Computed values

monoclinic HfO2 [P2_1/c], nearest-neighbor Mg_{Hf}–W_{Hf} pair, charge -1, spin 1/2, about C1 symmetry, nucleus: W with 7 O at 1.86 to 2.22 Å, part of the defect and with the most spin by DD-PBE0 on HSE06 geometries (remark: transition-metal guests' couplings missed their lab check; the orbital term is left out, and may be large; the isotropic part lacks core polarization) => axial hyperfine parameter b for ¹⁸³W (with A∥ = a + 2b) -33.1 MHz
monoclinic (P21/c) ZrO2 where Y occupies 6.25% of the cation sites and H occupies 3.12% of the anion sites, zero external stress, random alloy modelled by one Zr30Y2O62H2 SQS by HSE06 (remark: not checked against measurements) => min(apc, bpc, cpc) 5.168 angstrom, intermediate pseudocubic lattice parameter 5.199 angstrom, longest cell edge in the pseudocubic setting 5.338 angstrom
β-Si3N4, nearest-neighbor Si_{N}–Si_{N} pair, defect charge -2, N site with CN = 3, host d(N–Si) = 1.73–1.74 Å by r²SCAN (remark: such values missed their lab check) => initial-state N 1s core-level shift ΔEB with respect to the perfect crystal for the atom at 2.6 Å from the defect centre -1.59 eV, initial-state N 1s core-level shift ΔEB with respect to the perfect crystal for the atom at 3.5 Å from the defect centre -0.75 eV, N 1s BE(defective) − BE(pristine), initial state only, 2-atom mean for the lower-valued of 2 kinds of site at 3.8 Å from the defect centre -1.22 eV, initial-state ΔEB(N 1s) w.r.t. perfect crystal (one atom at r = 3.8 Å from defect center, higher-valued of 2 site types at this r) -1.00 eV, initial-state N 1s core-level shift ΔEB with respect to the perfect crystal for the atom at 3.9 Å from the defect centre -0.99 eV, initial-state N 1s core-level binding-energy shift relative to the perfect crystal, averaged over 2 atoms 4.1 Å from the defect center -0.74 eV
F-covered ZrN(100) at a coverage of 9.5 F atoms/nm², starting from the clean surface, 0.84 nm² surface cell by r2SCAN+rVV10 (remark: a rebuilt layer, which a real surface needn't reach; from a provisional projection; its electronic state is in doubt) => average ICOHP of the F-Zr bonds for added F coordinated to 2 Zr -3.89 eV, average F–Zr ICOBI of added F atoms coordinated to 2 Zr 0.42
Ta(CH3OH)(CH3O)3(NH2)(ads) on nitrogen-terminated ε-TaN(10-11) by RPBE//rev-vdW-DF2 (remark: the same calculation in rev-vdW-DF2 missed its lab check) => ΔEf (vs. Ta(s), CH4(g), H2O(g), NH3(g), H2(g)) 0.57 eV
hexagonal GaN, point defect Ru_{Ga}, in the q = +1 charge state by PBEsol (partly with r2SCAN force constants) + T-matrix (remark: not checked against measurements; the defect's scattering is probably a little low; a charged defect's resonance can depend on the cell's size; from a small supercell, whose images affect the defect strongly) => frequency of the lowest phonon-scattering resonance, sharp or broad, determined from scattering phase shifts 3.2 THz
pristine CoSi2(111) terminated by a complete Si–Co–Si triple layer, N atom (bonded to 2 C and Al) of intact adsorbed Al(NMe2)3, coverage 0.91 × 10¹⁴ cm⁻² by PBEsol ΔSCF on r2SCAN+rVV10 geometries (remark: its lab check passed, but had no case like this; the hole is probably overscreened in this small cell) => N 1s core-level binding energy (CLBE, Fermi-level reference, aligned to one measured peak) 397.84 eV
added carbon atom in amorphous Al60Ti40, in one cell, at the most stable site, with nearby atoms Ti 2.03, Ti 2.04, Al 2.07, Ti 2.12, Ti 2.18, Ti 2.18 Å away by r²SCAN (remark: a learned potential made the glass) => vibration frequency of the softest of the three carbon modes in a static host 469 cm-1, C vibrational frequency (host atoms fixed, middle of three modes) 532 cm-1, vibrational frequency ν_max of C (highest of 3 modes, fixed host) 661 cm-1
bixbyite In2O3 [Ia-3], vanadium replacing In, charge +1, spin 1/2, on the In site with 6 O at a mean 2.19 Å, about C2 symmetry, nucleus: In with 6 O at 2.13 to 2.26 Å, 3.35 Å from the atom with the most spin, mean of 2 alike by r2SCAN on HSE06 geometries => Voronoi atomic spin population ρ 0.006 electrons
O vacancy holding one H in amorphous In-Mg oxide (In:Mg = 5:1), n-type limit (EF at the CBM), references ½O2 and ½H2 by r²SCAN (remark: a learned potential made the glass; not checked against measurements; only 6 of 12 sites gave a value; some of its traps are shallow in r2SCAN, and may ionise in a larger cell) => formation energy spread (1σ) over sites at charge -1 0.80 eV
α-cristobalite SiO2(101) with 4.9 single silanols per nm², band of the antisymmetric deformation of CH3 bonded to Si (6 modes per cell) at the reacting site before the step O-SiMe3* + SiCl4 → O-SiCl3* + SiMe3Cl (earlier: SiMe3(NMe2) binds at O-H and loses NMe2 as HNMe2), 1.6 nm² cell by PBEsol (remark: not checked against measurements) => IR intensity per cell with the field normal to the surface 11 km/mol
SiF3I adsorbate on Mo5Si3(110), Si-terminated by rev-vdW-DF2 (remark: this method missed its lab check on binding energies) => Gibbs free energy change on adsorption (harmonic) at 200 °C and 10 Pa 0.84 eV, Gibbs free energy change on adsorption (harmonic) at 300 °C and 10 Pa 1.08 eV, Gibbs free energy change on adsorption (harmonic) at 400 °C and 10 Pa 1.32 eV
a-GaZnO (Ga:Zn = 5:1), O atom (bonded to 3 Ga; to 4 Ga without the defect; 3.84 Å from the defect) at interstitial H (charge +1; as a hydroxyl; nearest metals Ga at 2.4 Å, Ga at 2.4 Å, Ga at 2.4 Å, Ga at 2.5 Å and Ga at 2.9 Å) by LAK on r2SCAN geometries (remark: such values missed their lab check; a learned potential made the glass) => ¹⁷O quadrupolar coupling constant C_Q 3.92 MHz
AlHI* → AlH* + I*, Al/Cu-terminated η2-CuAl(001), axes b < c < a by optB88-vdW//rev-vdW-DF2 (remark: this method puts whole depositions too far uphill) => ΔE_rxn (species adsorbed separately) -0.23 eV
CH3N(CH2)CH2 adsorbate on Ni2Al3(10-11), Al-terminated by optB88-vdW//rev-vdW-DF2 (remark: the same calculation in rev-vdW-DF2 missed its lab check) => formation energy referenced to gas-phase CH4, NH3 and H2 1.24 eV
pristine molybdenum (110) substrate, Cl atom (bonded to Si, and to Mo of the surface; one of 2 alike) of intact adsorbed SiMeCl3, coverage 0.89 × 10¹⁴ cm⁻² by r2SCAN on r2SCAN+rVV10 geometries (remark: at best metastable, as a reacted form is lower) => Q_Bader of Cl (ground state) -0.78 e, net Bader charge of the core-ionized chlorine atom, core-hole charge included -0.17 e, number of electrons gained by the adsorbate on core-hole formation from Bader analysis, which overestimates the charge transfer 0.49